Calculated properties

AlV2Re intermetallic in Fm-3m, cubic by MS2 -> density of states within about 0.4 eV of the Fermi level 1.125 states/eV per atom, energy of mixing from AlRe3 and AlV3 in the Fm-3m structure -107.7 meV/atom